{"formula": "Sc2Ru3In", "sg": "Cmmm", "xc": "GGA-PBEsol", "calculated band gap E_g [eV]": 0.00}
{"formula": "ruthenium boride (RuB)", "sg": "Immm", "case": "(010) surface, 4.9 Å thick film", "xc": "PBEsol+DMFT", "calculated band gap E_g [eV]": 0.00}
{"formula": "hafnium cobalt arsenide (HfCo4As2)", "sg": "P42/mnm", "case": "(100) surface, 3.5 Å thick film", "xc": "GGA-PBEsol", "calculated band gap E_g [eV]": 0.00}
{"formula": "Nb2In5", "sg": "P4/mbm", "case": "(100) surface, 15.0 Å film", "xc": "HSE06", "calculated band gap E_g [eV]": 0.00}
{"formula": "Sc-Zr-Zn compound ScZr5Zn4", "sg": "P4/mmm", "case": "(110) surface, 4.6 Å thick film", "xc": "GGA-PBEsol", "calculated band gap E_g [eV]": 0.00}
{"formula": "Co-Ni compound Co3Ni2", "sg": "R-3m", "xc": "GGA-PBEsol", "calculated band gap E_g [eV]": 0.00}
{"formula": "barium antimonide (Ba5Sb4)", "sg": "Cmce", "case": "(001) surface, 4.5 Å thick film", "xc": "r²SCAN", "calculated band gap E_g [eV]": 0.86}
{"formula": "CmPd3", "case": "film, in (111) orientation,, thickness ≈ 7 Å, Hf substituted for the outermost Cm", "xc": "HSE06", "calculated band gap E_g [eV]": 0.00}
{"formula": "Ti-Ta-In compound Ti3TaIn2", "sg": "P4/mmm", "xc": "WC", "calculated band gap E_g [eV]": 0.00}
{"formula": "Hf-Zr-Sn compound HfZrSn", "sg": "P4/nmm", "xc": "HSE03", "calculated band gap E_g [eV]": 0.00}
{"formula": "cesium sodium fluoride (CsNa2F3)", "sg": "Immm", "case": "(010) surface, 9.1 Å thick film", "xc": "LDA", "calculated band gap E_g [eV]": 4.91}
{"formula": "barium strontium gold oxide (Ba4SrAu2O8)", "sg": "I4/mmm", "xc": "HSE06", "calculated band gap E_g [eV]": 2.82}
{"formula": "rhodium nickel selenide (Rh2NiSe6)", "sg": "P-1", "xc": "HSE06", "calculated band gap E_g [eV]": 0.00}
{"formula": "Ni-Ag-Cu compound NiAgCu2", "sg": "I4/mmm", "xc": "HISS", "calculated band gap E_g [eV]": 0.00}
{"formula": "B1 NpS", "case": "(110) surface, 9.6 Å thick film", "xc": "HISS", "calculated band gap E_g [eV]": 0.00}
{"formula": "Ga-Al compound GaAl5", "sg": "P-6m2", "case": "(11-20) surface, 7.1 Å thick film", "xc": "HSE06", "calculated band gap E_g [eV]": 0.00}
{"formula": "ScBi2SbSe6", "sg": "Cm", "case": "nanosheet, 2-layer stack", "xc": "LDA", "calculated band gap E_g [eV]": 0.40}
{"formula": "cesium silver gallium chloride (Cs2AgGaCl6)", "sg": "Fm-3m", "case": "(110) surface, 14.3 Å thick film", "xc": "HSE06", "calculated band gap E_g [eV]": 2.85}
{"formula": "Y4SnC2Bi", "sg": "P-6m2", "xc": "HSE06", "calculated band gap E_g [eV]": 0.00}
{"formula": "Rb", "sg": "I4/mmm", "case": "(001) surface, 5.3 Å thick film", "xc": "HISS", "calculated band gap E_g [eV]": 0.00, "measured": "bulk Rb (phase not stated): band gap 0 eV (a metal, no gap)"}
{"formula": "Tl2MnBr4Cl2", "sg": "I4/mmm", "xc": "HSE06", "calculated band gap E_g [eV]": 0.72}
{"formula": "Sr-Zn-Ga compound SrZnGa", "sg": "Imm2", "case": "(100) surface, 6.9 Å thick film", "xc": "HSE06", "calculated band gap E_g [eV]": 0.00}
{"formula": "MnP-type NiSi", "sg": "Pnma", "case": "(001) surface, 8.3 Å thick film", "xc": "HSE06", "calculated band gap E_g [eV]": 0.00, "measured": "bulk NiSi (Pnma): band gap 0 eV (metallic, no gap)"}
{"formula": "cobalt molybdenum phosphide (CoMoP2)", "sg": "P63/mmc", "case": "(11-20) surface, 8.2 Å thick film", "xc": "HSE12", "calculated band gap E_g [eV]": 0.00}
{"formula": "Au-Ag-Cd-Sn compound Au4Ag2CdSn2", "sg": "Cm", "xc": "GGA-PBEsol", "calculated band gap E_g [eV]": 0.00}
{"formula": "yttrium silver aluminum germanide (Y3AgAl3Ge2)", "sg": "P-62m", "xc": "OFR2", "calculated band gap E_g [eV]": 0.00}
{"formula": "tantalum vanadium oxide (TaVO5)", "sg": "P4/n", "case": "(100) surface, 3.4 Å thick film", "xc": "WC", "remark": "doubtful: the cell's symmetry or starting geometry may have kept it from a lower structure", "calculated band gap E_g [eV]": 0.55}
{"formula": "CaPdCuGa", "sg": "R3m", "case": "(11-20) surface, 17.1 Å film", "xc": "GGA-PBEsol", "calculated band gap E_g [eV]": 0.00}
{"formula": "Cd4HgS4Se", "sg": "Imm2", "xc": "HSE06", "calculated band gap E_g [eV]": 1.39}
{"formula": "Sc4Rh8Zn2InGe", "sg": "C2/m", "xc": "HSE06", "calculated band gap E_g [eV]": 0.00}
{"formula": "Pb2MgCdSn2Se6", "sg": "C2", "xc": "r²SCANh", "calculated band gap E_g [eV]": 0.81}
{"formula": "rubidium lithium lead oxide (Rb2Li2PbO4)", "sg": "C2/m", "xc": "HISS", "calculated band gap E_g [eV]": 3.59}